Compound	System	Theory	Remark	Energy of mixing from BiBr3 and BiCl3 as such sheets [meV/atom]
Bi2BrCl5	nanosheet	DFT-r2SCAN	doubtful: the cell and its end members may not have kept one structure	0.438